MgZnO2 (Pmc21), Nb on Mg's site, an ordered alloy / r2SCAN with HSE06 band edges (remark: a further charge may be stable) / highest stable defect charge state: 3 e / q_min (lowest stable charge state): 0.00 e
aluminum nitride (AlN), silicon dopant on an aluminum site complexed with a vacant aluminum site, charge -2, C1 symmetry, local vibrational mode: the only one, mainly a stretch of N-Si / r2SCAN / ω_harm: 987 1/cm / harmonic wavenumber for ²⁸Si → ³⁰Si isotopic substitution at the Si atom of the defect: 980 1/cm / harmonic vibrational frequency with one ¹⁴N atom 1.68 Å from the defect's Si replaced by ¹⁵N: 965 1/cm